Calculated properties

[DFT-HSE06] MgZrPdAg (F-43m, No. 216): compression modulus = 111 GPa
[SevenNet-l3i5 (machine-learned potential)] Ga2Ge2O7 (C2/m): compression modulus = 141 GPa